Simulation summary

LaMnSi$_{2}$ (Cmcm), cerium atom occupying a lanthanum lattice site, -1% (010) epitaxial strain, dopant fraction 1/8 by PBEsol -> DOS within ~0.4 eV of E$_{F}$ 0.686 states/eV per atom, spin polarisation of the electronic states near the Fermi level -19.58 %, net μ$_{spin}$ per cell 14.5 Bohr magnetons, largest local magnetic moment (spin contribution) 1.779 Bohr magnetons